Simulation summary

We ran r2SCAN on the (011) surface of ZnSnAsP in I212121 (ending in half a plane of As over Zn) and found that its surface energy γ is 0.88 J m⁻².

When the (011) surface plane of orthorhombic BaSr2Ga4 in Immm (outermost layer half a layer of Ba, subsurface Sr) is calculated with r2SCAN, the surface energy γ is 0.73 J m⁻².

We ran r2SCAN on the (101) surface plane of orthorhombic BaSrSi in Pnma (outermost layer Ba, subsurface Si) and found that its surface energy γ is 0.60 J m⁻².

We ran r2SCAN on the (010) surface of TiSn9O20 in C2/m (ending in 5 O over TiSn9O10) and found that its surface energy γ is 1.32 J m⁻².

When the (101) surface plane of tetragonal Ca5AuZn2 in I4/mcm (outermost layer half a layer of Ca, subsurface Ca and Zn) is calculated with r2SCAN, the surface energy γ is 0.69 J m⁻².

When the (100) surface plane of orthorhombic Y4PtS2 in Cmcm (outermost layer Y4PtS2, subsurface Y4PtS2) is calculated with r2SCAN, the surface energy γ is 1.33 J m⁻².

We ran r2SCAN+U on the (100) surface plane of tetragonal K2FeP2O7 in P-421m (outermost layer O, subsurface K) and found that its surface energy γ is 0.66 J m⁻².

We ran r2SCAN+rVV10 on the (11-1) surface plane of triclinic Y5GaS9 in P-1 (outermost layer Y5S9, subsurface 2 Ga) and found that its surface energy γ is 0.62 J m⁻².

When the (001) surface plane of monoclinic Lu6Ge4O17 in P2/c (outermost layer Lu, subsurface O and O) is calculated with r2SCAN, the surface energy γ is 1.33 J m⁻².

We ran r2SCAN+rVV10 on the (001) surface of SrZnBi2 in I4/mmm (ending in half a plane of Bi over Sr) and found that its surface energy γ is 0.83 J m⁻².

We ran r2SCAN on the (10-10) surface plane of hexagonal Ti2P in P-62m (outermost layer Ti, subsurface P, Ti and Ti2P) and found that its surface energy γ is 1.94 J m⁻².

We ran r2SCAN+U on the (101) surface plane of triclinic ZnNi9O10 in P-1 (outermost layer 2 O (out of Ni2O2), subsurface 2 Ni (out of Ni2O2), Ni2O2 and ZnNiO2) and found that its surface energy γ is 2.27 J m⁻².

We ran r2SCAN on the (100) surface plane of orthorhombic BaNi2Al5 in Immm (outermost layer BaNi2Al5, subsurface BaNi2Al5) and found that its surface energy γ is 1.35 J m⁻².

We ran r2SCAN+rVV10 on the (010) surface plane of triclinic C8H7CoN3O2S2 in P-1 (outermost layer H (out of HN), subsurface H, S, half a layer of C, H (out of CH2), CHO (out of C3HO), 2 C (out of C3HO), N, CH (out of CH2), half a layer of C, H, N (out of HN) and CS) and found that its surface energy γ is 0.22 J m⁻².

When the (10-10) surface plane of hexagonal Ba2InAlO5 in P63/mmc (outermost layer half a layer of O, subsurface Ba3In2O2, 4 O and Ba2Al4O4) is calculated with r2SCAN, the surface energy γ is 0.97 J m⁻².

We ran r2SCAN on the (110) surface plane of cubic ZrRuRhAl in F-43m (outermost layer ZrRuRhAl, subsurface ZrRuRhAl) and found that its surface energy γ is 2.29 J m⁻².